DFT results

According to r2SCAN+rVV10, the etch step (*Ge)2(*GeH)GeF + HF(g) → (*Ge)2GeF2 + *GeH2 (HF breaking the Ge-Ge dimer bond) on Ge(100)-(2×1):H with one H per dimer atom (lateral cell size: 1.28 nm²) (remark: this method missed its lab check on barriers) has an activation barrier (from the adsorbed state) of 1.47 eV.

According to RPBE//r2SCAN+rVV10, the reaction OH* + MeOH → OMe* + H2O (surface group's replacement) on hydroxylated wurtzite ZnO(0001) (5.6 bridging OH nm⁻²) (1.08 nm² simulation cell) (remark: not checked against measurements; a barrierless path may exist; the polar slab has an unscreened field; the product isn't quite the equation's; the saddle may be that of another motion) has an activation barrier (from the adsorbed state) of 0.00 eV, a transition-state energy (relative to the separated reactants) of -0.24 eV, a reverse barrier (from the adsorbed products) of 0.36 eV and an overall barrier (largest rise from any state to a later one, desorption included) of 0.75 eV.

According to HSE06-D3(BJ)//r2SCAN+rVV10, the reaction PH2C(CH3)3(g) → PHC(CH3)3* + H* (dissociative adsorption) at the two atoms of one dimer (bare As and bare As) on clean β2(2×4) reconstruction of GaAs(001) (top dimer, 2.55 nm² surface cell) (remark: r2SCAN+rVV10 missed its lab check on barriers; the adsorbed state is at another site) has an activation barrier (from the adsorbed state) of 1.84 eV.

At the rev-vdW-DF2 on r2SCAN+rVV10 geometries level, the reaction Al-O + HCl → Al-Cl + H-O of one molecule with one Al-O bond in amorphous Al2SiO5 (at the bond with the lowest transition state found) (remark: barely checked against measurements; a learned potential made the glass; probably about 0.2 eV too low, to judge by coupled cluster on molecules; the search is unsure in glasses with a metal; the molecule may have easier ways to react) shows an activation barrier (from the molecule's lowest state beside the bond) of 0.37 eV.

At the rev-vdW-DF2//r2SCAN+rVV10 level, the reaction O-Zr(OMe)3* + H2O → O-Zr(OH)(OMe)2* + MeOH (co-reactant's ligand exchange; following O-H* + Zr(OMe)4 → O-Zr(OMe)3* + MeOH; the grafted Zr is bonded to two O of the surface) on hydroxylated monoclinic ZrO2(-111), with 4.5 bridging OH per nm² (1.33 nm² cell) (remark: r2SCAN+rVV10 missed its lab check on barriers; a higher saddle may lie on the way; the barrier may be largely the molecule's release from another site) shows an activation barrier (from the adsorbed state) of 0.85 eV, a transition-state energy (relative to the separated reactants) of -0.18 eV, a reverse barrier (from the adsorbed products) of 0.29 eV and an overall barrier (largest rise from any state to a later one, desorption included) of 1.18 eV.

At the r2SCAN on r2SCAN+rVV10 geometries level, the reaction Si-H + NH3 → Si-NH2 + H2 of one molecule with one Si-H bond in a-Si:H (10% H, H₁₂Si₁₀₈ cell) (attack on Si at one representative 1.5 Å bond, its nearest-neighbour distances being 1.50 Å to H and 2.33, 2.35 and 2.48 Å to Si, with the outgoing H attached to 1 Si) (remark: barely checked against measurements; a learned potential made the glass; other bonds change too; probably about 0.2 eV too low, to judge by coupled cluster on molecules; the highest of 2 saddles; the molecule is no longer intact at the start) shows an activation barrier (from the molecule's lowest state beside the bond) of 0.50 eV.

According to r2SCAN+rVV10, the reaction NH3(g) + Cl* → NH2* + HCl(g) (exchange with a surface group; the molecule's H atom bonds to the surface group's Cl atom, and the rest of the molecule stays on the surface) at a surface Al atom on AlN(10-10) slab, otherwise clean (H adsorbed on a neighboring N atom, simulation cell of 1.23 nm²) (remark: not checked against measurements; a higher saddle may lie on the way; the barrier may be largely the molecule's release from another site) has an activation barrier (from the adsorbed state) of 3.04 eV, a transition-state energy (relative to the separated reactants) of 0.84 eV, a reverse barrier (from the adsorbed products) of 0.26 eV and an overall barrier (largest rise from any state to a later one, desorption included) of 3.61 eV.

At the rev-vdW-DF2//r2SCAN+rVV10 level, the etch step CH3Cl(g) → CH3 (on 1 Ge) + Cl (on 1 Si) (CH3Cl breaking its C-Cl bond) on bare Si0.5Ge0.5(100), with buckled dimers (p(2×2)) (1.22 nm² cell) (remark: not checked against measurements; one random arrangement of the alloy) shows an activation barrier (from the adsorbed state) of 0.20 eV, a transition-state energy (relative to the separated reactants) of -0.33 eV, a reverse barrier of 2.11 eV and an overall barrier (largest rise from any state to a later one) of 0.20 eV.

At the RPBE//r2SCAN+rVV10 level, the reaction O-H* + BEt3 → O-BEt2* + C2H6 (first ligand exchange) on α-cristobalite SiO2(101) with 4.9 single silanols per nm² (1.63 nm² cell) (remark: r2SCAN+rVV10 missed its lab check on barriers) shows an activation barrier (from the adsorbed state) of 1.11 eV, a transition-state energy (relative to the separated reactants) of 1.54 eV, a reverse barrier (from the adsorbed products) of 2.41 eV and an overall barrier (largest rise from any state to a later one, desorption included) of 1.54 eV.

At the HSE06-D3(BJ)//r2SCAN+rVV10 level, the etch step CH2F2(g) → CH2F (on 1 Hf and 1 O) + F (on 2 Hf), with the surface's Hf-O parted (CH2F2 breaking its C-F bond) on pristine monoclinic HfO₂(001) (in-plane supercell area: 1.06 nm2) (remark: not checked against measurements; the surface is metastable, as it has a lower form) shows an activation barrier (from the adsorbed state) of 1.23 eV, a transition-state energy (relative to the separated reactants) of 0.57 eV and a reverse barrier of 3.90 eV.

According to HSE06-D3(BJ)//r2SCAN+rVV10, the ligand transfer F* + AlCl(CH3)2 → Cl* + AlF(CH3)2, which hands Cl to a top Al atom (originally bonded to 5 F) on α-AlF3(11-20) (1.39 nm² cell) (remark: r2SCAN+rVV10 missed its lab check on barriers; a higher saddle may lie on the way; a lower path may exist) has an activation barrier (from the adsorbed state) of 0.18 eV, a transition-state energy (relative to the separated reactants) of -1.74 eV and a reverse barrier (from the adsorbed products) of 0.22 eV.

According to HSE06-D3(BJ)//r2SCAN+rVV10, the reaction Si4H10(g) → Si2H5* + Si2H5* (dissociative adsorption; Si2H5 goes to the Si rest atom and Si2H5 to the Si adatom) at an adatom and the nearest rest atom (bare Si and bare Si) on clean Si(111)-2x2, adatom model (1.54 nm² simulation cell) (remark: r2SCAN+rVV10 missed its lab check on barriers) has an activation barrier (from the adsorbed state) of 0.32 eV, a transition-state energy (relative to the separated reactants) of -0.50 eV, a reverse barrier of 2.30 eV and an overall barrier (largest rise from any state to a later one) of 0.32 eV.

At the r2SCAN+rVV10 level, the reaction O-H* + O-Ta(NtBu)(NEt2)2* → (O)2Ta(NtBu)(NEt2)* + HNEt2 (later ligand exchange; following O-H* + Ta(NtBu)(NEt2)3 → O-Ta(NtBu)(NEt2)2* + HNEt2; the grafted Ta is bonded to one O and one OH of the surface) on hydroxylated hexagonal La₂O₃(0001) surface with 10.0 OH/nm² (1.20 nm² simulation cell) (remark: this method missed its lab check on barriers; may be largely strain; other bonds change too) shows an activation barrier of 0.39 eV and a reverse barrier (from the adsorbed products) of 0.26 eV.

At the HSE06-D3(BJ)//r2SCAN+rVV10 level, the etch step (*N)3SiF + HF(g) → (*N)2SiF2 + *NH (HF breaking the Si-N back bond) on a-Si₃N₄ with 4.3 NH₂/nm² and 4.3 NH/nm² (1.16 nm² slab cell, reaction at the Si with starting bonds of 1.61 Å to F and 1.74, 1.74 and 1.75 Å to N, of which the 1.75 Å one is cleaved) (remark: r2SCAN+rVV10 missed its lab check on barriers; a proton is already shared or passed in the adsorbed state; its edge-sharing tetrahedra may be unusually reactive; one patch of a glass that a learned potential made; one site of one small amorphous model; the surface is metastable, as it has a lower form) shows an activation barrier (from the adsorbed state) of 2.12 eV.

At the HSE06-D3(BJ)//r2SCAN+rVV10 level, the reaction O-H* + WF6 → O-WF5* + HF (first ligand exchange) on chlorinated α-Al₂O₃(0001) with 5.1 terminal Cl and 5.1 bridging OH per nm² (computational cell spanning 1.37 nm^2) (remark: r2SCAN+rVV10 missed its lab check on barriers; a higher saddle may lie on the way; a lower path may exist; other bonds change too) shows an activation barrier (from an intermediate) of 2.99 eV, a transition-state energy (relative to the separated reactants) of 2.53 eV, a reverse barrier (from an intermediate) of 2.48 eV and an overall barrier (largest rise from any state to a later one, desorption included) of 2.99 eV.

At the r2SCAN+rVV10 level, the reaction WCl4* → WCl3* + Cl* (further dissociation; following WCl5 → WCl4* + Cl*; the grafted W is bonded to seven Cu of the surface) on bare Cu(111) (0.88 nm² cell) (remark: not checked against measurements) shows an activation barrier of 0.35 eV and a reverse barrier of 0.07 eV.